Calculated properties

1. monoclinic HfO$_{2}$ (space group #14), Ta–Sc defect pair (Ta$_\text{Hf}$–Sc$_\text{Hf}$), most stable geometry for each charge state: HSEsol (remark: its two charges lie on unlike sites or axes; not checked against measurements) donor level (1+/0) above E$_{v}$ 0.32 eV, pressure coefficient of ε(+1/0) − E$_{V}$ 3 meV/GPa, pressure coefficient of the depth of the (+1/0) charge transition level below the conduction band edge 8 meV/GPa
2. the reaction CHCHCHCHCHCCHCH* → CHCHCHCHCCHCH* + CH* on Al/Cu-terminated η2-CuAl(001) (axes b < c < a): rev-vdW-DF2 (remark: not checked against measurements) energy change of the surface reaction, each species adsorbed on its own 0.39 eV
3. α-GaN, Na at an interstitial site (Na$_\text{i}$), 1×10²⁰ cm⁻³ of defects in the +1 charge state, neglecting phonon-carrier scattering: r²SCAN + T-matrix and Boltzmann transport (remark: this method missed its lab check on dopants that give free carriers; the defect's scattering is probably a little low) lattice thermal conductivity perpendicular to the c axis at 300 K 146 W/m-K, phonon thermal conductivity parallel to the c-axis at T = 300 K 140 W/m-K
4. bromine-doped 2H-MoTe$_{2}$ (P63/mmc) at a doping level of 2.6×10²⁰ atoms/cm³ (1% Te-site substitution), layered bulk, q = 0 dopants in a periodic supercell, cell fixed at the host r2SCAN+rVV10 lattice, dopant site m, spin-orbit coupling not included: LAK on r²SCAN+rVV10 geometries (remark: not checked against measurements; another form is close in energy, and other methods may prefer it) shift due to doping of the lowest-energy minority-spin level arising from the splitting of the valence band maximum (VBM) -0.104 eV, host VBM character of the lowest VBM-derived minority-spin level 10 %, ΔE$_{VBM}$ (doped − undoped, 2nd-lowest sublevel, minority spin) 0.006 eV, spectral weight of the second-lowest minority-spin level derived from the valence-band edge 89 %
5. clean SrO-terminated tetragonal SrTiO$_{3}$(001) surface after substitution of 2.5 O nm⁻² by 2 Cl each, reaction O(surface) + 2 HCl(g) → 2 Cl(surface) + H2O(g), simulation cell with a 1.21 nm² cross-section parallel to the surface: rev-vdW-DF2//r²SCAN+rVV10 (remark: not checked against measurements; a rebuilt layer, which a real surface needn't reach) cumulative average reaction energy up to this coverage, starting from zero -2.90 eV, average reaction energy from 0.8 per nm² to this coverage -2.67 eV
6. Y at the Σ7 (321)/[$\bar{1}$11] symmetric tilt GB in bcc Mo, Mo substitutional site, 2.3 Å off the boundary plane, 1 solute/0.93 nm²: DFT (r2SCAN) (remark: this method missed its lab check) impurity segregation energy with respect to the substitutional position in bulk Mo (negative = attractive) -1.07 eV
7. amorphous SiO$_{2}$ (low density), one NO molecule, most favorable site in one cell, center to nearest glass atom 3.17 Å before insertion, shortest contact after insertion 2.97 Å for N–O: r²SCAN on r²SCAN+rVV10 geometries (remark: not checked against measurements; the glass is a bond-switching model; the search can miss sites where the gas takes an electron or reacts) incorporation energy relative to the isolated gas species (negative if bound) -0.13 eV
8. Ge(100)-(2×1), with one F on each dimer atom, etch step (*Ge)2GeF2 + HCl(g) → (*Ge)GeClF2 + *GeH (HCl breaking the Ge-Ge back bond; once the site has reacted with 1 F2), 1.28 nm² cell: rev-vdW-DF2//r²SCAN+rVV10 (remark: not checked against measurements) adsorption energy ΔE$_{ads}$ of the unreacted species (more negative = more strongly bound) -0.27 eV, product energy relative to the separated reactants -0.06 eV
9. bare Cu(100), N atom (bonded to 2 C and Si, and to Cu of the surface) of intact adsorbed SiMe3(NMe2), coverage 0.99 per nm²: r²SCAN ΔSCF on r²SCAN+rVV10 geometries (remark: not checked against measurements; the hole is probably overscreened in this small cell) core-level N 1s binding-energy shift (relative to N bonded to 2 C and Si in gaseous SiMe3(NMe2), after adding the adsorbate-free surface's work function) 0.12 eV, ΔBE_final(N 1s) (screening term, vs N bonded to 2 C and Si in gas-phase Me3SiNMe2, adsorbate-free surface WF added) -2.28 eV
10. amorphous In-Zn-O with In:Zn = 5:1, O atom (bonded to 4 In; 3.26 Å from the defect) at an O vacancy (charge 0; the missing O was bonded to 3 In; nearest metals In at 2.3 Å, In at 2.3 Å, In at 2.4 Å, In at 2.8 Å and In at 3.2 Å): HSE06 on r²SCAN geometries (remark: such values missed their lab check; a learned potential made the glass) ¹⁷O quadrupole coupling constant (C_Q) 2.01 MHz
11. Si(100)-(2×1), with one F on each dimer atom, Ta atom (bonded to 5 Cl, and to F of the surface) of intact adsorbed TaCl5, coverage 0.85 per nm²: PBEsol ΔSCF on r²SCAN+rVV10 geometries (remark: its lab check passed, but had no case like this; its calibration, in a metal, may not carry over; less sure, as electrons probably drifted into a level that the hole pulls down; less sure for a transition metal in a compound) E$_{B}$(Ta 4f7/2) (adsorbate-free surface E$_{vac}$ = 0, calibrated to one experimental line) 32.12 eV
12. the aqueous cleavage of the Ge-Ge bond of GeH3-GeH3 (a cluster model of germanium) by F⁻ with NH4⁺, 3 further explicit waters, etchant at 1 mol/L, its parts already together, direct path with no adduct: r²SCAN-D4/SMD//B3LYP-D4 (remark: this method missed its lab check; ωB97M-V's barriers for Ge and SiGe are far above those from measured etch rates) Gibbs energy of activation at 25 °C taken as the largest increase from the reactants or any preceding minimum 143.6 kJ/mol, lg(k/s⁻¹) per bond from Eyring theory at 25 °C and c(preassociated etchant) = 1 mol/L -12.4
13. rhombohedral gallium oxide (Ga$_{2}$O$_{3}$) (space group #167), α-Al2O3 structure type, tensile axis ∥ [2$\bar{1}$$\bar{1}$0], other σ$_{ij}$ = 0: DFT (PBEsol) (remark: the same calculation in r2SCAN missed its lab check; in r2SCAN an instability sets in before the peak) theoretical tensile strength, taken at the first true-stress peak 24.3 GPa
14. c-In$_{2}$O$_{3}$, F–Hf defect pair (F$_\text{i}$–Hf$_\text{In}$), charge 0, on the In site with 6 O at 2.13 to 2.23 Å, atom: Hf with 6 O at 2.06 to 2.19 Å and 1 F at 2.10 Å, part of the defect: DFT (r2SCAN) ground-state partial charge on hafnium from Bader analysis 2.67 e
15. gaseous CHCl2I, name: dichloroiodomethane: binary-encounter-Bethe (BEB) theory on G0W0 levels//ωB97X-D3(BJ) (remark: not checked against measurements) total electron-impact ionization cross section at 12 eV 0.772 Å², total electron-impact ionization cross section at 15 eV 2.90 Å², total electron-impact ionization cross section at 20 eV 6.38 Å², total electron-impact ionization cross section at 30 eV 10.9 Å², total electron-impact ionization cross section at 50 eV 14.0 Å², total electron-impact ionization cross section at 70 eV 14.3 Å²
16. hexagonal Re (space group #194), migration of the N interstitial, fastest direction: [001]: PBEsol + harmonic transition-state theory on rescaled r²SCAN geometries and vibrations (remark: the same calculation in r2SCAN missed its lab check on diffusivities) log₁₀[D(100 °C)/(m² s⁻¹)] -33.2, log₁₀[D(400 °C)/(m² s⁻¹)] -20.8, log₁₀[D(800 °C)/(m² s⁻¹)] -15.0, diffusion E$_{a}$ (local Arrhenius slope, 400 °C) 2.08 eV, log10 D$_{0}$ (D$_{0}$ in m²/s, T = 400 °C) -5.3